When Mn2OF3 [Cmcm] is calculated with r²SCAN+U, the electron effective mass is 0.75 m_e.
When Pd2OF2 [I41/amd] is calculated with DFT-r2SCAN, the electron effective mass is 3.00 m_e.
When NH4CdBr3 [Pnma] is calculated with r²SCAN+rVV10, the electron effective mass is 0.34 m_e.
We ran r²SCAN+rVV10 on C14H12InN5O8 [Aea2] and found that its electron effective mass is 31.00 m_e.
We ran r²SCAN+U+rVV10 on CrLiNa2Br6 [R3] and found that its electron effective mass is 8.20 m_e.
We ran r²SCAN+rVV10 on Ag2Rb3Cl5 [Immm] and found that its electron effective mass is 0.50 m_e.
When PuHI2 [R3m] is calculated with r²SCAN+rVV10, the electron effective mass is 9.80 m_e.
We ran r²SCAN+rVV10 on Hg2Rb3Br7 [Cmmm] and found that its electron effective mass is 0.29 m_e.
When GeP7 [P21/c] is calculated with DFT-r2SCAN, the electron effective mass is 0.73 m_e.
We ran DFT-r2SCAN on Rb3LiOsO4 [C2/c] and found that its electron effective mass is 19.00 m_e.
We ran DFT-r2SCAN on VPaIn2O8 [Cmmm] and found that its electron effective mass is 2.10 m_e.
We ran r²SCAN+rVV10 on SnThTl2Te4 [P2/m] and found that its electron effective mass is 1.30 m_e.